Calculated properties

We ran TASK on a near-interface N dangling bond back-bonded to three Ga for SiO2 on polar GaN faces (d = 1.1 Å into GaN, interface 2: N-polar GaN(000-1)/SiO2) (remark: one site in one model; the same calculation in HSE06 failed its lab check on Si and SiC) and found that its thermodynamic charge-state transition energy (0/-1) from the valence band top of GaN is 1.20 eV.